## Nb2SnMoS8, two-dimensional (2D) nanosheet, +1.6% uniaxial strain along the shortest lattice vector
GGA-PBE results
mean density of states in a window of roughly ±0.2 eV centred on EF: 0.415 states/eV per atom
energy difference ΔE with respect to the unstrained lattice: 1.592 meV atom⁻¹
2D uniaxial stress σ (positive in tension): 0.972 N/m